DFT-HSE06 predicts that corundum-type Mg4Ta2O9 (P-3c1) has a calculated direct band gap of 6.03 eV, a ρ of 6.20 g cm⁻³ and a formation energy with respect to competing phases of -28 meV per atom.

DFT-HSE06 predicts that Y6Se11 (Pm) has a calculated direct band gap of 1.40 eV.

Experimentally, BaS (NaCl structure, Fm-3m) has a smallest direct gap of 3.94 eV (2 K, at X). r2SCAN+rVV10 predicts that BaS (P63/mmc) has a calculated direct band gap of 2.50 eV.

DFT-HSE06 gives HfZrI4 (Pm) a calculated direct band gap of 0.92 eV, a ρ of 5.93 g cm⁻³ and a formation energy with respect to competing phases of 47 meV per atom.

r2SCAN+rVV10 gives Rb3I2 (I4/m) a calculated direct band gap of 0.85 eV.

DFT-HSE06 predicts that K2PtI4 (P4/mmm) has a calculated direct band gap of 2.22 eV.

r2SCAN+U gives pyrochlore Mn2Sb2O7 a calculated direct band gap of 0.92 eV.

PBE0 predicts that Sr3SmZr4F25 (Cm) (remark: 4f levels left out) has a calculated direct band gap of 9.06 eV.

DFT-PBE gives tetragonal TlInTe2 a calculated direct band gap of 0.75 eV.

r2SCAN+U+rVV10 predicts that FeBr2F (C2/c) has a calculated direct band gap of 1.35 eV.

DFT-HSE06 predicts that Na3MgNbO5 (P-1) has a calculated direct band gap of 5.26 eV.

r2SCAN+U gives CuTiF6 (P-1) a calculated direct band gap of 1.20 eV.

When AgBr (phase not stated) is measured, the smallest direct gap is 4.44 eV (4.2 K, exciton peak plus binding energy, optical absorption). DFT-HSE06 gives rock-salt AgBr (Fm-3m) a calculated direct band gap of 3.86 eV.

DFT-PBE predicts that Ca2ScAlO5 (Ima2) has a calculated direct band gap of 3.51 eV.

DFT-HSE06 predicts that TlMgCl3 (Pnma) has a calculated direct band gap of 4.21 eV.

DFT-HSE06 gives Hf(HPO3)2 (P-3) a calculated direct band gap of 7.02 eV.

r2SCAN+U gives FeAl2O3(AsO4) (Cm) a calculated direct band gap of 3.14 eV.

DFT-HSE06 gives AcTh2O4N (R3m) a calculated direct band gap of 4.14 eV.

DFT-HSE06 gives Ba3Co(CN)3 (P6_3/m) a calculated direct band gap of 1.75 eV.

DFT-HSE06 predicts that Li3As (P63/mmc) has a calculated direct band gap of 2.50 eV.

DFT-HSE06 gives Rh2TeBr5 (C2/m) a calculated direct band gap of 1.70 eV.

As measured, PbI2 (hexagonal, P-3m1) has a band gap of 2.32 eV (298 K). DFT-HSE06 predicts that PbI2 (P2_1/c) has a calculated direct band gap of 2.88 eV.

Measurements on Rb3Sb (Fm-3m) find a band gap of 1.0 eV (cubic, Li3Bi type, p-type). Measurements on Rb3Sb (cubic) find a density of 3.64 g/cm³ (X-ray density). HSEsol predicts that cubic Rb3Sb has a calculated direct band gap of 1.35 eV, a ρ of 3.80 g cm⁻³ and a formation energy with respect to competing phases of 20 meV per atom.

DFT-HSE06 predicts that LiTbS2 (R-3m) (remark: 4f levels left out) has a calculated direct band gap of 3.80 eV.